DFT results

compound & method & remark & Eth (thermochemical, 0 K) [eV] \\
\hline
gas-phase dissociative ionization e⁻ + AlMe2(CH2SiMe3) → AlMe2 + CH2SiMe3⁺ (rearranged) + 2 e⁻ & r2SCAN-D4//ωB97X-D3(BJ) & not checked against measurements & 9.90 \\
the gas-phase dissociative ionization e⁻ + InMeCl → InCl + CH3⁺ + 2 e⁻ & B2GP-PLYP-D3(BJ)//ωB97X-D3(BJ) & not checked against measurements & 10.26 \\
the gas-phase dissociative ionization e⁻ + AsFCl2 → AsCl2 + F⁺ + 2 e⁻ & PBE0-D3(BJ)//ωB97X-D3(BJ) & not checked against measurements & 21.81 \\
gas-phase dissociative ionization e⁻ + InMe(NEtMe) → InMe⁺ + NEtMe + 2 e⁻ & PBE0-D3(BJ)//ωB97X-D3(BJ) & not checked against measurements & 8.31 \\